Q: What does r2SCAN ΔSCF on r2SCAN+rVV10 geometries give for an O atom (in HOZn; bonded to H and Zn, and to Zn of the surface) of the adsorbed product of the step O-ZnEt* + OH → O-Zn(OH)* + Et (earlier: ZnEt2 binds at O-H and loses Et as C2H6) on (0001)-oriented wurtzite-phase ZnO, surface-hydroxylated to 5.6 bridging OH groups/nm² (coverage = 0.92/nm2) (remark: its lab check passed, but had no case like this; the slab has an unscreened polarization field; the product may have lower forms)?
A: The final-state (screening) part of the O 1s shift (relative to the substrate's own line) is 1.18 eV.